DFT results

Cd2Zn2S3Se in R3m by PBEsol → electron effective mass m* 0.12 m₀
MgCdZn<sub>2</sub>O<sub>4</sub> in P-42m by PBEsol → electron effective mass m* 0.16 m₀
Ga<sub>3</sub>Al<sub>3</sub>TeSe<sub>2</sub>S<sub>3</sub> in P31m by rVV10 → V/N 25.0 Å3/atom
RhPt<sub>3</sub>Zn<sub>4</sub> in P4/mmm by r2SCAN → V/N 13.9 Å3/atom
Li<sub>2</sub>MgCl<sub>2</sub>Br<sub>2</sub> in Cmmm by LDA → theoretical band gap 4.69 eV
NbHfK₂O₆ in Fm-3m by MS0 → density of electronic states g(E) within roughly 0.2 eV on either side of the Fermi level 0.513 states/eV per atom
Hf4CoAl in I422 by HSE06 (remark: without LO-TO splitting) → highest optical phonon frequency at Γ 342 cm-1
ordered Ga<sub>0.75</sub>Al<sub>0.25</sub>Sb in Pm by PET-OMat-S (machine-learned potential) → highest Γ-point phonon frequency of the simulation cell 300.8 cm-1
Ni<sub>2</sub>Cu<sub>2</sub>Al in I4/mmm, under biaxial strain of +2% in the (001) plane, other dimensions fixed by EAM (force field) → E(ε) − E(0) 6.738 meV/atom, mean in-plane stress σ<sub>∥</sub> (positive = tensile) 4.142 GPa
TaNb<sub>3</sub>Co<sub>4</sub>Si<sub>4</sub> in P-43m by M06-SX → electron effective mass m* 1.11 m₀
MgYAu<sub>2</sub> in Fm-3m by r2SCAN → bulk elastic modulus 93 GPa
Zn<sub>2</sub>GeO<sub>4</sub> (zinc germanate) in I-42m by GAM (remark: doubtful: it includes the strain energy of another functional's geometry) → formation energy -1.41 eV atom⁻¹
ScNiMg in P-62m by LDA (remark: doubtful: it includes the strain energy of another functional's geometry) → formation energy -0.18 eV atom⁻¹
ordered Hf<sub>0.5</sub>Zr<sub>0.5</sub>Si in Amm2 by TASK → density of electronic states g(E) within roughly 0.2 eV on either side of the Fermi level 0.223 states/eV per atom, mean Fermi speed 5.443 10⁵ m/s
PtGa in P6<sub>3</sub>/mmc, at the lattice parameters of PtSn by PBEsol → e-ph resistivity at 300 K (I ∥ ab) 12.91 micro-ohm cm, phonon contribution to the c-axis resistivity at 300 K 29.00 micro-ohm cm, electron-phonon coupling parameter 0.510, electronic MFP λ<sub>e</sub> (T = 300 K) 9.070 nm
PtGe<sub>2</sub> (platinum digermanide) in Fm-3m by PBEsol → elastic stiffness c44 14.97 GPa, Poisson's ratio (Hill) 0.444, longitudinal wave speed c<sub>L</sub> in a polycrystal 3.951 km s⁻¹, S-wave velocity of the polycrystalline material 1.253 km s⁻¹, θ<sub>D</sub> from elastic constants 161.4 K